| formula | symmetry | system | method | sub-direct-gap refractive index n(1310 nm) | birefringence Δn at 1310 nm for a photon energy below the direct gap |
|---|---|---|---|---|---|
| AuSi2P3 | Cmc2_1 | gap: own, wavelength: 1310, thickness: 500 | r²SCAN with independent particles and HSEsol's gap, at 1310 nm | 3.76 | 0.151 |